{"compound": "HfNbC2 (hafnium niobium carbide)", "space_group": "P4/mmm", "method": "DFT-r2SCAN", "mean imaginary part of the interband dielectric function from 800 to 2500 nm": 9.5}
{"compound": "Ba2Ca6Rh intermetallic", "space_group": "Fm-3m", "method": "DFT-r2SCAN", "mean imaginary part of the interband dielectric function from 800 to 2500 nm": 24}
{"compound": "Pt3Cu4 intermetallic", "space_group": "R3", "method": "DFT-r2SCAN", "mean imaginary part of the interband dielectric function from 800 to 2500 nm": 54}
{"compound": "BaMgRhGa2", "space_group": "P4/mmm", "method": "DFT-r2SCAN", "mean imaginary part of the interband dielectric function from 800 to 2500 nm": 10}